Within G0W0@ωB97X-D3(BJ)//ωB97X-D3(BJ), gaseous C2HF (name: fluoroacetylene) (remark: not checked against measurements) is found to have a binding energy of occupied level 4 (counted from the highest, with levels of like energy grouped) of 21.4 eV, a binding energy of occupied level 5 (counted from the highest, with levels of like energy grouped) of 25.2 eV and a binding energy of occupied level 6 (counted from the highest, with levels of like energy grouped) of 40.3 eV.